zinc-blende Si0.5Ge0.5, Hg-on-Si substitution, chemically ordered alloy, total spin moment of 2 μ_B in the 0 charge state and 1 μ_B in the -1 charge state by HISS (remark: the spin is unsure; such values missed their lab check) → E_rel (q = 0, from the q = -1 geometry) 0.13 eV, Huang–Rhys factor in charge state 0, starting from the geometry of charge state -1 9.6, accepting-mode phonon energy ħΩ for charge state 0, along the 0/-1 configuration coordinate 13 meV, E_rel (q = -1, from the q = 0 geometry) 0.16 eV, Huang–Rhys factor in charge state -1, starting from the geometry of charge state 0 9.9, accepting-mode phonon energy ħΩ for charge state -1, along the 0/-1 configuration coordinate 16 meV
GaN with the flat-layer hexagonal structure, held unbuckled, wz (0001) in-plane lattice, ε∥ = +1% by PBEsol (remark: not checked against measurements) → energy difference from the wurtzite film, E − E_film(wurtzite) 509.9 meV per formula unit